First-principles data

An O atom (bonded to 2 In, 1 Ga and 1 Zn; 2.67 Å from the defect) at an O vacancy with one H 4.1 Å away (charge +1; as H on metal; the missing O was bonded to 2 Ga and 1 Zn; the metals nearest to the vacant site are Zn at 2.0 Å, Ga at 2.5 Å, Ga at 3.3 Å, In at 3.6 Å and In at 3.7 Å) in underdense amorphous InGaZnO₄ of density 4.75 g/cm³ was studied in DFT (r2SCAN) (remark: not checked against measurements; a learned potential made the glass; includes a lasting rearrangement of the glass; without the cell's charged background, about 0.2 eV higher per unit of positive charge; with the core hole its sign may differ), where its initial-state O 1s binding-energy shift (relative to its element's mean in the defect-free film) equals 0.79 eV and its initial-state O 1s binding-energy shift (relative to the same atom without the defect) equals -0.15 eV.

An O atom (bonded to 4 In; 3.78 Å from the defect) at an O vacancy holding one H (charge -1; as H on metal; the missing O was bonded to 1 In, 1 Ga and 1 Zn; nearest metals In at 1.7 Å, Ga at 1.8 Å, Ga at 2.7 Å, Ga at 3.1 Å and In at 3.7 Å) in amorphous In-Ga-Zn-O (In:Ga:Zn = 3:2:1) was studied in DFT (r2SCAN) (remark: not checked against measurements; a learned potential made the glass; metals trap two of the electrons, and in HSE06 such forms are almost never as stable as charge +1; includes a lasting rearrangement of the glass; without the cell's charged background, about 0.2 eV higher per unit of positive charge; with the core hole its sign may differ), where its initial-state O 1s binding-energy shift (relative to its element's mean in the defect-free film) equals -0.45 eV and its initial-state O 1s binding-energy shift (relative to the same atom without the defect) equals 0.08 eV.

Within DFT (r2SCAN), an O atom (bonded to 3 In and 1 Zn; 3.84 Å from the defect) at an O vacancy holding one H (charge -1; as H on metal; the missing O was bonded to 4 In; nearest metals In at 1.9 Å, In at 2.0 Å, In at 2.3 Å, In at 2.9 Å and Zn at 3.7 Å) in amorphous ternary oxide containing indium and zinc in a mole ratio of 5 to 1 (remark: not checked against measurements; a learned potential made the glass; it may ionize in a larger cell; metals trap two of the electrons, and in HSE06 such forms are almost never as stable as charge +1; without the cell's charged background, about 0.2 eV higher per unit of positive charge; with the core hole its sign may differ) is found to have an initial-state O 1s binding-energy shift (relative to its element's mean in the defect-free film) of 0.41 eV and an initial-state O 1s binding-energy shift (relative to the same atom without the defect) of -0.14 eV.

An O atom (bonded to 1 In, 1 Ga and 1 Zn; 3.10 Å from the defect) at interstitial H (charge -1; as H on metal; nearest metals Zn at 1.8 Å, In at 2.0 Å, Zn at 2.6 Å, Ga at 2.8 Å and Ga at 2.9 Å) in amorphous In-Ga-Zn-O (In:Ga:Zn = 1:3:2) was studied in DFT (r2SCAN) (remark: not checked against measurements; a learned potential made the glass; usually not the lowest form at this charge; without the cell's charged background, about 0.2 eV higher per unit of positive charge; with the core hole its sign may differ), where its initial-state O 1s binding-energy shift (relative to its element's mean in the defect-free film) equals -0.23 eV and its initial-state O 1s binding-energy shift (relative to the same atom without the defect) equals -0.24 eV.

An O atom (bonded to 4 In; 2.71 Å from the defect) at an O vacancy holding one H (charge +1; as H on metal; the missing O was bonded to 4 In; nearest metals In at 2.3 Å, In at 2.4 Å, In at 2.5 Å, In at 2.5 Å and In at 3.0 Å) in non-crystalline In₂O₃ was studied in DFT (r2SCAN) (remark: not checked against measurements; a learned potential made the glass; without the cell's charged background, about 0.2 eV higher per unit of positive charge; with the core hole its sign may differ), where its initial-state O 1s binding-energy shift (relative to its element's mean in the defect-free film) equals -0.40 eV and its initial-state O 1s binding-energy shift (relative to the same atom without the defect) equals 0.29 eV.

An O atom (bonded to 1 In and 3 Ga; to 3 Ga without the defect; 3.13 Å from the defect) at an O vacancy with one H 4.3 Å away (charge +1; as H on metal; the missing O was bonded to 1 In and 2 Ga; the metals nearest to the vacant site are Ga at 1.9 Å, In at 2.0 Å, Ga at 2.3 Å, In at 2.9 Å and Ga at 3.5 Å) in amorphous In-Ga oxide (In:Ga = 1:2) was studied in DFT (r2SCAN) (remark: not checked against measurements; a learned potential made the glass; without the cell's charged background, about 0.2 eV higher per unit of positive charge; with the core hole its sign may differ), where its initial-state O 1s binding-energy shift (relative to its element's mean in the defect-free film) equals 0.11 eV and its initial-state O 1s binding-energy shift (relative to the same atom without the defect) equals 0.00 eV.

An O atom (bonded to 2 In and 1 Ga; 3.10 Å from the defect) at an O vacancy holding one H (charge -1; as H on metal; the missing O was bonded to 2 In and 1 Ga; nearest metals Ga at 1.5 Å, In at 1.8 Å, In at 2.3 Å, Ga at 3.0 Å and Ga at 3.3 Å) in amorphous In-Ga oxide (In:Ga = 1:1) was studied in DFT (r2SCAN) (remark: not checked against measurements; a learned potential made the glass; it may ionize in a larger cell; metals trap two of the electrons, and in HSE06 such forms are almost never as stable as charge +1; without the cell's charged background, about 0.2 eV higher per unit of positive charge; with the core hole its sign may differ), where its initial-state O 1s binding-energy shift (relative to its element's mean in the defect-free film) equals -0.35 eV and its initial-state O 1s binding-energy shift (relative to the same atom without the defect) equals -0.11 eV.

An O atom (neighbours In at 2.17 Å (which has 5 O), In at 2.18 Å (6 O), In at 2.18 Å (5 O), In at 2.29 Å (6 O)) in amorphous ternary oxide containing indium and gallium in a mole ratio of 2 to 1 (quenched sample no. 7, free of defects) was studied in DFT (r2SCAN) (remark: not checked against measurements; a learned potential made the glass), where its initial-state O 1s binding-energy shift (relative to its element's mean in the defect-free film) equals 0.38 eV.